First-principles data

We ran r²SCAN+rVV10 on Mg_4/H:Si(100)-(2×1), each dimer atom singly H-capped (energetically best mounded or standing shape) and found that its minimum Mg-Mg interatomic distance in the cluster is 2.94 angstrom, its nearest-neighbour distance to surface H is 2.37 angstrom, its sum of the Bader charges of the cluster atoms is 2.47 e, its net Hirshfeld spin moment of the cluster is 0.0 Bohr magnetons and its E_adh, frozen free-cluster reference (positive = bound) is 1.42 eV.